Calculated properties

uranium nitride bromide (UNBr) [P4/nmm] | r²SCAN+rVV10 | Br NQCC (absolute value) 30.9 MHz | highest Br NQR frequency 15.4 MHz
K2HoErTe4 [P2/m] | r²SCAN+rVV10 | valence-band separation E_v1 − E_v2 0.00 eV